compound; space group; case; theory; remark; result
α-Al2O3; R-3c; chlorine-vacancy pair (Cl_{O}–v_{Al}), charge +1, spin 1/2, about C1 symmetry; r2SCAN on HSE06 geometries; the ground state is unsure; "total net spin on aluminum atoms 0.00 electrons; total net spin on chlorine atoms 0.18 electrons; total net spin on oxygen atoms 0.82 electrons"
wurtzite AlN; P63mc; N on Al's site, charge +1, spin 1/2, about Cs symmetry; PBEsol on HSE06 geometries; -; "total net spin on aluminum atoms 0.12 electrons; total net spin on nitrogen atoms 0.88 electrons"
m-HfO2; -; aluminum-hydrogen pair (Al_{Hf}–H_{i}), charge +1, spin 1/2, about C1 symmetry; PBEsol on HSE06 geometries; a lower, rearranged state exists; "total net spin on aluminum atoms 0.00 electrons; total net spin on hydrogen atoms 0.00 electrons; total net spin on hafnium atoms -0.02 electrons; total net spin on oxygen atoms 1.02 electrons"
beta-Si3N4; P63/m; Al on Si's site, charge 0, spin 1/2, about Cs symmetry; DD-PBE0 on HSE06 geometries; -; "total net spin on aluminum atoms 0.00 electrons; total net spin on nitrogen atoms 1.00 electrons; total net spin on silicon atoms 0.00 electrons"
diamond cubic Si; Fd-3m; Al on Si's site next to a vacancy of Si, charge -1, spin 1, about D3d symmetry; r2SCAN on HSE06 geometries; the ground state is unsure; "total net spin on aluminum atoms 0.01 electrons; total net spin on silicon atoms 1.99 electrons"
quartz (SiO2); P3_221; aluminum-fluorine pair (Al_{Si}–F_{O}), charge +1, spin 1/2, about C1 symmetry; DFT-HSE06; HSE06, which gave the structure, may spread the hole too far; "total net spin on aluminum atoms -0.01 electrons; total net spin on fluorine atoms 0.00 electrons; total net spin on oxygen atoms 1.03 electrons; total net spin on silicon atoms -0.02 electrons"